Calculated properties

Q: What does r2SCAN+rVV10 give for a neutral bismuth monovacancy (VBi) in Bi5As11O23 (P1, No. 1)?
A: The vacancy-induced change in total magnetic moment is 1 μB.

Task: estimate the PBEsol result for a neutral Ga vacancy in PtGa (P213).
Answer: vacancy-induced change in total magnetic moment 0.00 μB

Q: What does r2SCAN give for a neutral nickel monovacancy (VNi) in Hf4Ni3Pd9 intermetallic (P-6m2, No. 187)?
A: The vacancy-induced change in total magnetic moment is 0.00 μB.

Task: estimate the r2SCAN+rVV10 result for a neutral tellurium monovacancy (VTe) in Na2BaHgTe2 (sodium barium mercury telluride) (P-3m1, No. 164).
Answer: vacancy-induced change in total magnetic moment 0.00 μB

Task: estimate the r2SCAN+rVV10 result for a neutral Se vacancy in Ba2HgSe2 (P4/nmm).
Answer: vacancy-induced change in total magnetic moment 0.00 μB

Q: What does r2SCAN+rVV10 give for a neutral aluminum monovacancy (VAl) in AlTe (aluminum telluride) (C2/m, No. 12)?
A: The vacancy-induced change in total magnetic moment is 0.57 μB.

Q: What does r2SCAN+rVV10 give for a neutral mercury monovacancy (VHg) in RaHgTe2 (radium mercury telluride) (I4/mcm, No. 140)?
A: The vacancy-induced change in total magnetic moment is 1.78 μB.

Q: What does r2SCAN+rVV10 give for a neutral cadmium monovacancy (VCd) in HgCd3TeSe3 (R3m, No. 160)?
A: The vacancy-induced change in total magnetic moment is 0.00 μB.

Task: estimate the r2SCAN result for a neutral silver monovacancy (VAg) in Ag2MgSn3Se4S4 (C2/m, No. 12).
Answer: vacancy-induced change in total magnetic moment 1 μB

Q: What does r2SCAN give for a neutral Mn vacancy in Mn7Ni8Al5 (I4/mmm)?
A: The vacancy-induced change in total magnetic moment is 1.89 μB.

Task: estimate the r2SCAN result for a neutral sulfur monovacancy (VS) in NaLiSc2Hf4S12 (C2/m, No. 12).
Answer: vacancy-induced change in total magnetic moment 0.00 μB

Task: estimate the r2SCAN result for a neutral sulfur monovacancy (VS) in Co8Mn7CrS16 (cobalt manganese chromium sulfide) (P2, No. 3).
Answer: vacancy-induced change in total magnetic moment 2 μB

Q: What does r2SCAN+rVV10 give for a neutral selenium monovacancy (VSe) in Sr3LaAsSe3 (I-43m, No. 217)?
A: The vacancy-induced change in total magnetic moment is 0.91 μB.

Task: estimate the r2SCAN result for a neutral oxygen monovacancy (VO) in Ba2AgBiO6 (barium silver bismuth oxide) (Fm-3m, No. 225).
Answer: vacancy-induced change in total magnetic moment 0.00 μB

Task: estimate the r2SCAN result for a neutral Ca vacancy in Ca4Rh7As6 (Im-3m).
Answer: vacancy-induced change in total magnetic moment 0.00 μB

Q: What does r2SCAN+rVV10 give for a neutral bismuth monovacancy (VBi) in YBiSe3 (yttrium bismuth selenide) (R3m, No. 160)?
A: The vacancy-induced change in total magnetic moment is 0.00 μB.

Q: What does r2SCAN give for a neutral O vacancy in Pb4Ir3WO14 (R-3m)?
A: The vacancy-induced change in total magnetic moment is -2.75 μB.

Task: estimate the r2SCAN result for a neutral oxygen monovacancy (VO) in GeSi2O6 (C2, No. 5).
Answer: vacancy-induced change in total magnetic moment 0.00 μB

Task: estimate the r2SCAN+rVV10 result for a neutral bismuth monovacancy (VBi) in BiSbTeSe2 (R3m, No. 160).
Answer: vacancy-induced change in total magnetic moment 0.00 μB

Task: estimate the PBEsol result for a neutral gallium monovacancy (VGa) in Sc8Ag4Ga3Sn intermetallic (Pm-3m, No. 221).
Answer: vacancy-induced change in total magnetic moment 0.00 μB

Q: What does r2SCAN give for a neutral O vacancy in Ba2CuNbO6 (Fm-3m)?
A: The vacancy-induced change in total magnetic moment is 0.91 μB.

Task: estimate the r2SCAN result for a neutral oxygen monovacancy (VO) in KBa7Sc4Nb4O24 (P-43m, No. 215).
Answer: vacancy-induced change in total magnetic moment 0.00 μB

Q: What does r2SCAN give for a neutral selenium monovacancy (VSe) in Ca4Al2Sb2Se3 (R-3m, No. 166)?
A: The vacancy-induced change in total magnetic moment is 0.00 μB.

Task: estimate the r2SCAN result for a neutral nickel monovacancy (VNi) in WNiPt intermetallic (C2/c, No. 15).
Answer: vacancy-induced change in total magnetic moment 0.00 μB

Q: What does r2SCAN give for a neutral nickel monovacancy (VNi) in TaNiPt2 intermetallic (I4/mmm, No. 139)?
A: The vacancy-induced change in total magnetic moment is 0.00 μB.

Q: What does r2SCAN give for a neutral oxygen monovacancy (VO) in BaSr3Ga2Nb2O12 (Ibam, No. 72)?
A: The vacancy-induced change in total magnetic moment is 0.00 μB.

Task: estimate the r2SCAN+U result for a neutral oxygen monovacancy (VO) in Na2FeAlO4 (sodium iron aluminum oxide) (I-4, No. 82).
Answer: vacancy-induced change in total magnetic moment -2 μB

Q: What does r2SCAN give for a neutral Cu vacancy in Cu7Al (Fm-3m)?
A: The vacancy-induced change in total magnetic moment is 0.00 μB.

Task: estimate the r2SCAN result for a neutral oxygen monovacancy (VO) in Li6Zn6SbO4(AsO4)5 (P1, No. 1).
Answer: vacancy-induced change in total magnetic moment 0.00 μB

Task: estimate the r2SCAN result for a neutral thallium monovacancy (VTl) in Na2Tl5Ag3Mg2Hg2S14 (C222, No. 21).
Answer: vacancy-induced change in total magnetic moment 0.00 μB

Q: What does r2SCAN give for a neutral Nb vacancy in BaSr2Nb6F20 (Cc)?
A: The vacancy-induced change in total magnetic moment is 1 μB.

Task: estimate the r2SCAN result for a neutral gallium monovacancy (VGa) in Li2GaAlO4 (lithium gallium aluminum oxide) (P2/m, No. 10).
Answer: vacancy-induced change in total magnetic moment 3 μB